Calculated properties

PBEsol (partly with r2SCAN force constants) + T-matrix and Boltzmann transport gives In on Si's site in 3C-SiC [F-43m] (charge -1, no free-carrier scattering, 1e20 defects/cm³) (remark: the same calculation in r2SCAN missed its lab check on dopants that give free carriers; the defect's scattering is probably a little low; may not be converged in the phonon mesh; from a small supercell, whose images affect the defect strongly) a reduction of the lattice thermal conductivity at 300 K of 60 % and an added thermal resistivity at 300 K of 3.1 m K/kW. HSE06 (partly with r2SCAN force constants) + T-matrix and Boltzmann transport gives aluminum-site gold in α-aluminum oxide [R-3c] (direction-averaged, q = +2, n_def = 1e20 cm⁻³, carrier-phonon scattering not included) (remark: the same calculation in r2SCAN missed its lab check on dopants that give free carriers; the defect's scattering is probably a little low; may not be converged in the phonon mesh) a reduction of the lattice thermal conductivity at 300 K of 36 % and an added thermal resistivity at 300 K of 15 m K/kW. HSE06 (partly with r2SCAN force constants) + T-matrix and Boltzmann transport predicts that boron-site molybdenum in cubic boron arsenide (charge state +1, 2 unpaired electrons, free-carrier scattering neglected, defect concentration 1 × 10²⁰ cm⁻³) (remark: the same calculation in r2SCAN missed its lab check on dopants that give free carriers; leaves out scattering by the defect's spin or reorientation; from a small supercell, whose images affect the defect strongly) has a reduction of the lattice thermal conductivity at 300 K of 93 % and an added thermal resistivity at 300 K of 7.8 m K/kW. HSE06 (partly with r2SCAN force constants) + T-matrix and Boltzmann transport predicts that boron-site carbon in zinc blende boron nitride (uncharged, spin moment 1 μB per defect, 1e20 defects per cm³) (remark: the same calculation in r2SCAN missed its lab check; leaves out scattering by the defect's spin or reorientation) has a reduction of the lattice thermal conductivity at 300 K of 29 % and an added thermal resistivity at 300 K of 0.46 m K/kW.